Calculated properties

RPBE//rev-vdW-DF2 predicts that the dissociation of adsorbed CH3NCH2 into adsorbed CH3NCH and H on Mo(321) (remark: not checked against measurements) has a surface reaction energy ΔE, each adsorbate in its own cell of -0.41 eV.
RPBE//rev-vdW-DF2 gives the dissociation of adsorbed HCOO into adsorbed HCO and O on Ru(10-15) (remark: not checked against measurements) a surface reaction energy ΔE, each adsorbate in its own cell of 0.26 eV.